HfS₂, P-3m1 phase, with 1.04% of S replaced by N (3.1 × 10^20 cm^-3), bulk layered crystal, periodic array of neutral dopants, at the undoped r2SCAN+rVV10 lattice, no spin-orbit coupling
functional: LAK on r²SCAN+rVV10 geometries
remark: the same calculation in HSE06 missed its lab check
optical (conductivity) effective mass of holes in the c direction (undoped host, RBA, same carrier density): 0.360 mₑ
optical mass m*_opt normal to c (undoped host, rigid bands, same hole concentration): 2.45 mₑ